compound; symmetry; theory; result; experiment
L12 Cu3Pd; #221; DFT-PBE; "lattice constant a 3.720 Å; density 9.582 g/cm³; mean distance to the nearest neighbour 2.630 Å; mean distance from Pd to its 12 nearest neighbours 2.630 Å"; a = 3.65 Å (L1_2)
GeSi9; #82; DFT-PBEsol; "lattice constant a 8.637 Å; lattice constant c 5.463 Å"; -